Within r²SCAN+rVV10, VO(OiPr)3 adsorbed on α-cristobalite SiO2(101) with 4.9 single silanols per nm² (molecularly adsorbed at 0.61 per nm²) is found to have a minimum H-bond length, surface O-H···O (H···acceptor distance) of 1.77 Å, a maximum change in C–O bond length upon adsorption of 0.023 Å and a maximum change in V–O bond length upon adsorption of 0.014 Å.